{"compound": "PdGeTeO6", "space_group": "P-31c", "method": "r2SCAN", "largest spin moment within a sphere [μB]": 1.36, "mean spin splitting in the top 1 eV of filled states [eV]": 0.003, "mean spin splitting in the bottom 1 eV of empty states [eV]": 0.006, "best other order less best altermagnet [meV per magnetic atom]": 13}
{"compound": "C11H16N2O6Zn", "space_group": "P1", "method": "r²SCAN+rVV10", "distance to the next valence band [eV]": 0.10}